Calculated properties

Compound, Space group, System, measured, Method, Formation energy [eV/atom]
orthorhombic Li₂SiTeO₆, C222₁, -, -, r2SCAN+rVV10, -2.10
hexagonal RbVBr₃, P6₃/mmc, -, -, DFT (r2SCAN), -1.61
tetragonal Ho₅O₅BrCl₄, P4/ncc, -, -, r2SCAN+rVV10, -3.47
triclinic NbMoO₂F₄, P1̄, -, -, r2SCAN+U, -2.96
Fe2O3, Pnnm, -, "Fe2O3 (R-3c): formation enthalpy -825.5 kJ/mol, or -1.711 eV/atom (298 K)", r2SCAN+U, -1.58
TlNbO3, I41md, -, -, DFT (r2SCAN), -2.32
LiGaCr4O8, F-43m, -, -, r2SCAN+U, -2.38
orthorhombic Ba₂Bi₃, Fmmm, -, -, DFT-PBE, -0.78
orthorhombic PdPtS₂, Pmna, -, -, DFT (r2SCAN), -0.50
monoclinic CsC₈P, C2/m, -, -, r2SCAN+rVV10, -0.03
NpCl4, I41/amd, -, "formation enthalpy -992 kJ/mol (tetragonal, 298 K)", r2SCAN+rVV10, -2.18
rhombohedral CaMn₃O₆, R3, -, -, DFT (r2SCAN), -2.32
cubic MgNi₄In, F4̄3m, -, -, DFT (r2SCAN), -0.13
orthorhombic ScOs₂B₂, Fddd, no spin, -, DFT (r2SCAN), -0.45
orthorhombic KMn₄AsTe₃, Cmcm, -, -, r2SCAN+rVV10, -0.66
cubic neptunium monoarsenide (NpAs), Fm3̄m, -, -, DFT-PBE, -0.70
RbAu4In2, I4/mcm, -, -, DFT-PBE, -0.27
BaCu2SiSe4, Ama2, -, -, HSEsol, -0.97
orthorhombic Ba₂As, Pnma, -, -, r2SCAN+rVV10, -1.08
tetragonal rubidium hydroxide (RbOH), P4mm, -, RbOH (P21/m): formation enthalpy -418.2 kJ/mol (298.15 K), DFT (r2SCAN), -1.36
Ca3Ir8B6, Fmmm, -, -, DFT (r2SCAN), -0.70
ZrTa7SeS, P4/nmm, -, -, DFT-PBE, -0.42
La2PtSi2, C2/m, -, -, DFT-PBEsol, -0.99
tetragonal BeAlReO₆, P4̄2₁m, -, -, r2SCAN+rVV10, -2.37
UPtAs, P63/mmc, -, -, DFT (r2SCAN), -1.01
cubic TiCoRhSi, F4̄3m, -, -, r2SCAN+rVV10, -0.79
tetragonal LiMg₃Au₂, P4mm, -, -, DFT (r2SCAN), -0.46
orthorhombic K₂Au₄S₃, Pmmn, -, -, DFT (r2SCAN), -0.62
triclinic NiMn₂Cr₂O₈, P1, -, -, DFT (r2SCAN), -2.01
cubic Cs₂KYBr₆, Fm3̄m, -, -, r2SCAN+rVV10, -2.11
cubic NaMnTe₂, Fd3̄m, -, -, DFT (r2SCAN), -0.69
tetragonal cerium(III) oxychloride (CeOCl), P4/nmm, -, formation enthalpy -239 kcal/mol (298 K), r2SCAN+rVV10, -3.47